Compound; Symmetry; Functional; Formation enthalpy [eV atom⁻¹]
trigonal InPN2; No. 156; MACE-MPA-0 (machine-learned potential); 0.26
orthorhombic GaIn2PAs2; No. 44; PET-OMat-S (machine-learned potential); -0.26